Computed values

YMg30CoO32 (P4/mmm, no. 123) was studied in r²SCAN+U, where its shortest Mg–O bond length equals 2.01 Å, its shortest Y–O bond length equals 2.19 Å and its shortest Co–O bond length equals 2.22 Å.

Within r²SCAN+rVV10, Na2HfGeTe4 (P2/m, no. 10) is found to have a shortest Hf–Te bond length of 2.87 Å, a shortest Ge–Te bond length of 2.94 Å and a shortest Na–Te bond length of 3.16 Å.

Within DFT (r2SCAN), Li2TiOS2 (P21/c, no. 14) is found to have a shortest Ti–O bond length of 1.84 Å, a shortest Li–O bond length of 2.07 Å, a shortest Ti–S bond length of 2.22 Å and a shortest Li–S bond length of 2.51 Å.

Within DFT (r2SCAN), Rh3Si (Pnma, no. 62) is found to have a shortest Rh–Si bond length of 2.39 Å.

YPdAgSi2 (I-4m2) was studied in DFT (r2SCAN), where its shortest Si–Si distance equals 2.30 Å, its shortest Ag–Si bond length equals 2.51 Å, its shortest Pd–Si bond length equals 2.51 Å and its shortest Y–Si bond length equals 3.13 Å.

Within DFT (r2SCAN), Y3Hf3TaN8 (R-3m, no. 166) is found to have a shortest Ta–N bond length of 2.13 Å, a shortest Hf–N bond length of 2.24 Å and a shortest Y–N bond length of 2.40 Å.

La2O2(SeO3) (Pc, no. 7) was studied in DFT (r2SCAN), where its shortest Se–O bond length equals 1.69 Å and its shortest La–O bond length equals 2.08 Å.

Within DFT (r2SCAN), Sc3PtO (Cmcm, no. 63) is found to have a shortest Sc–O bond length of 2.26 Å and a shortest Sc–Pt bond length of 2.72 Å.

Li4RhSbO6 (C2, no. 5) was studied in DFT (r2SCAN), where its shortest Sb–O bond length equals 1.99 Å, its shortest Rh–O bond length equals 2.05 Å and its shortest Li–O bond length equals 2.08 Å.

CaCuGa (Pnma) was studied in DFT (r2SCAN), where its shortest Cu–Ga bond length equals 2.56 Å and its shortest Ca–Cu bond length equals 3.00 Å.

Within DFT (r2SCAN), DyMn6Sn6 (P6/mmm) is found to have a shortest Mn–Sn bond length of 2.77 Å, a shortest Sn–Sn distance of 2.93 Å and a shortest Dy–Sn bond length of 3.07 Å.

LaPmPdSe3 (P21/m, no. 11) was studied in r²SCAN+rVV10, where its shortest Pd–Se bond length equals 2.56 Å, its shortest Pm–Se bond length equals 2.83 Å and its shortest La–Se bond length equals 2.99 Å.

Y4As3S (I4/mmm, no. 139) was studied in DFT (r2SCAN), where its shortest Y–As bond length equals 2.87 Å and its shortest Y–S bond length equals 2.88 Å.

Within DFT (r2SCAN), Na3CmV2O8 (P21/c) is found to have a shortest V–O bond length of 1.67 Å, a shortest Na–O bond length of 2.29 Å and a Cm–O nearest-neighbor distance of 2.33 Å.

Within r²SCAN+rVV10, C8H4Cl2S8 (C2/m, no. 12) is found to have a shortest C–H bond length of 1.09 Å, a shortest C–C distance of 1.38 Å, a shortest C–S bond length of 1.71 Å, a shortest H–Cl bond length of 2.35 Å and a shortest S–Cl bond length of 2.96 Å.

MgIr3Ga2 (P4/mmm, no. 123) was studied in DFT (r2SCAN), where its shortest Ir–Ga bond length equals 2.56 Å and its shortest Mg–Ir bond length equals 2.69 Å.